With DD-PBE0 on HSE06 geometries, we obtain for a Ti_Zr-O_i pair in monoclinic zirconium(IV) oxide (P2_1/c) (charge -1, spin 1/2, about C1 symmetry, nucleus: Zr with 8 O at 2.07 to 2.36 Å, 2.2 Å from the atom with the most spin) (remark: this charge is never the stable one; the isotropic part lacks core polarization) an axial ⁹¹Zr hyperfine coupling b (A∥ = a + 2b) of 0.50 MHz.